- orthorhombic BiCoLa₄Sb [Cmcm]: r²SCAN+rVV10 resistivity × MFP, worst axis 32.2 ×10⁻¹⁶ Ω m²
- cubic Cr₂MgTe₄ [Fd3̄m]: r²SCAN+rVV10 bulk modulus B 55 GPa